Within PBE, the (11-20) surface of HfNbCN (R3m) (8.0 Å film) is found to have a surface formation energy of 2.85 J m-2.

Within LDA, a sheet of ZrTe₂ (No. 164) (5 layers) is found to have a density of states within about 0.2 eV of the Fermi energy of 0.339 states/eV per atom.

A substitutional Bi impurity at the Ir site in honeycomb Na₂IrO₃ (16.7% Bi) was studied in PBE, where its lattice parameter a equals 5.617 Å, its cell parameter along the b axis equals 9.697 Å, its c equals 5.689 Å, its average bond length at the dopant site (6 nearest neighbors) equals 2.269 Å and its ΔV_atom/V_atom equals 3.440 %.

Within PBEsol, Zn₂SeTe (No. 115) is found to have a calculated widest band gap in the vicinity of the Fermi level of 0.911 eV and a calculated energy of the lowest unoccupied state relative to the highest occupied state of 0.911 eV. As measured, ZnSe0.5Te0.5 (alloy, F-43m) has a band gap of 2.12 eV.

Within PBE, the (11-20) surface of CdZnSSe (P3m1) (8.2 Å film) is found to have an E_vac − E_CBM of 4.09 eV.

TiMoCo₂Si₂ (No. 26) was studied in PBEsol, where its ΔHf equals -0.76 eV atom⁻¹.

TiV3O8 (C2/m) was studied in r²SCAN+rVV10, where its magnetization M equals 0.25 μB/atom.

The (100) face of TaV (No. 11) (5.5 Å film) was studied in SevenNet-0 (machine-learned potential), where its surface formation energy equals 3.06 J m-2.

A neutral Hf vacancy defect in Hf₂Ta₃C₅ (No. 12) (30-atom cell) was studied in optB86b-vdW, where its density of states within about 0.4 eV of the Fermi energy equals 0.237 states/eV per atom.

The (100) face of cotunnite (PbCl₂) (No. 62) (7.5 Å film) was studied in WC, where its E_vac − E_CBM equals 2.68 eV.

Within PBEsol+SOC, a sheet of NbWS₂Te₂ (remark: doubtful) is found to have a density of states within about 0.4 eV of the Fermi energy of 0.503 states/eV per atom.

Within r2SCAN, a sheet of ZrSnS₂TeSe (remark: doubtful: it includes the strain energy of another functional's geometry) is found to have an alloy formation energy referenced to the corresponding ZrSnS₂Se₂ and ZrSnS₂Te₂ sheets of 4.113 meV per atom.

The (010) face of TaNbCN (No. 25) (11.0 Å film) was studied in PBEsol, where its density of states within about 0.2 eV of the Fermi energy equals 0.378 states/eV per atom.

Within PBE+D3, a substitutional Ge impurity at the Si site (site 3 of 4) in Ba₃SrSi₈ (No. 12) (1 in 24) (remark: doubtful: it includes the strain energy of another functional's geometry) is found to have a ΔE_sub of -0.14 eV.

Within BLYP, the (112̄0) face of LaYO₃ (No. 156) (9.5 Å film) is found to have an E_vac − E_VBM of 3.95 eV.

Within r²SCAN+D3(BJ), Na₇LiSe₄ (No. 215) is found to have a conduction-band effective mass of 0.27 m₀.